Computed values

Calculations on a neutral silicon antisite on the germanium site (next to 3 Si and 1 Sn) in SnSi₂Ge₃ (P6₃mc, no. 186) (supercell size: 36 atoms) with rVV10 yield a theoretical energy gap between occupied and unoccupied states of 0.000 eV.